Simulation summary

GaMgPdZr in F-43m, cubic by HSE06 (remark: doubtful: it includes the strain energy of another functional's geometry) => formation energy -0.65 eV atom⁻¹
CdSnTe4Zn2 in I-4, tetragonal by HSE12+SOC => volume 34.3 A^3/atom
ordered ZnSe0.5Te0.5 in I-42d, tetragonal by PBEsol+D3 => ΔE relative to P3m1 -20.93 meV per atom
L12 Pt3Sn in Pm-3m, cubic, -0.5% biaxial strain in the (111) plane by HISS+SOC (remark: without LO-TO splitting) => maximum zone-center phonon frequency (no LO-TO splitting) 185 cm^-1
SnTi3 in Pm-3m, cubic, +0.8% biaxial strain in the (001) plane by r2SCAN (remark: without LO-TO splitting) => maximum zone-center phonon frequency (no LO-TO splitting) 256 cm^-1
AlHfIr2 in Fm-3m, cubic by r2SCAN => electronic density of states near the Fermi level (within about 0.2 eV) 0.866 states/eV per atom, avg. Fermi velocity vF 3.198 10⁵ m/s, intraband plasma frequency ωp (isotropic average) 4.804 eV, ρ0λ averaged over transport directions 8.304 10⁻¹⁶ Ω m²
Cu2GaAlSe3S in P1 by HSE06 => formation energy -0.75 eV atom⁻¹
AsBaIZn in R-3m, rhombohedral by r2SCAN+D3(BJ) (remark: without LO-TO splitting) => maximum zone-center phonon frequency (no LO-TO splitting) 209 cm^-1
Cs3S2Se2Ta in Fmm2, orthorhombic, -2% biaxial strain in the (001) plane by MACE-MPA-0 (machine-learned potential) => frequency of the lowest Γ-point optical mode (negative values denote imaginary frequencies) 30.22 cm^-1
Sr2LuPO6 in Fm-3m by MS0 => volume 11.9 A^3/atom
Pd2W in Immm, orthorhombic by PET-MAD-S 1.6 (machine-learned potential) => G_VRH 99.21 GPa, VRH Young's modulus 260.1 GPa, Poisson's ratio (Voigt–Reuss–Hill average) 0.311, vL (polycrystal) 4.952 km/s, S-wave velocity of the polycrystalline material 2.595 km/s, Debye characteristic temperature from elastic data 351.2 K
CoTa2W in Fm-3m, cubic by AM05 => total magnetic moment per atom 0.23 μ_B/atom